DFT results

the gas-phase dissociation MoH(CO)5 → Mo(CO)5 + H was studied in B2GP-PLYP-D3(BJ)//ωB97X-D3(BJ) (remark: not checked against measurements), where its bond dissociation energy at 0 K equals 1.37 eV.